Computed values

According to LDA (VWN), BaLaNi2Sb2 (space group P-3m1) has an average DOS within approximately ±0.2 eV of the Fermi level of 0.644 states/eV per atom. At the DFT-r2SCAN level, LaInRb2S4 (space group P2/m, no. 10) shows a ΔHf of -1.61 eV per atom. At the DFT-PBEsol level, MgS (space group F-43m, no. 216) shows a ΔE (vs. P42/mnm phase) of -19.93 meV per atom. According to DFT-PBEsol, HfSn3O8 (space group Pmmm) (remark: without LO-TO splitting) has a top zone-centre optical mode of 761 cm-1. According to DFT-HSE06, ordered Ta0.5Nb0.5VO5 (space group Amm2, no. 38) has a calculated direct gap Eg,dir of 3.180 eV. According to HSEsol, NiBa3O4 (space group R-3c, no. 167) (+1.2% uniaxial strain along [11-20]) has a max. atomic spin moment ms of 1.480 μ_B, a strain energy per atom of 0.861 meV per atom and a uniaxial stress σ (positive in tension) of 1.257 GPa. According to r2SCAN+rVV10, Cd2MgP2 (space group P-3m1, no. 164) (remark: doubtful: it includes the strain energy of another functional's geometry) has a ΔHf of -0.29 eV per atom. At the N12 level, Cd3Pt (space group C2/m, no. 12) shows a calculated Eg of 0.00 eV. According to DFT-PBEsol, In2B3P5 (space group Imm2, no. 44) has a ΔHf of -0.07 eV per atom. According to DFT-HSE06, Co3Ru3TiTa (space group P4mm, no. 99) has an atomic volume of 12.7 Å3/atom. According to SG4, Hg5CdSe3Te3 (space group P3m1, no. 156) has a ΔHf of -0.17 eV per atom. According to r2SCAN+D3(BJ), TiF (space group R-3m, no. 166) (-1% biaxial strain in the (0001) plane) has a length of lattice vector a of 2.915 Å, a lattice constant c of 20.74 Å, a ρ_calc of 4.364 g cm⁻³, a mean NN distance of 2.085 Å, a distance from fluorine to the closest atom in its first coordination shell of 2.085 Å and a distance from fluorine to the furthest atom in its first coordination sphere of 2.085 Å.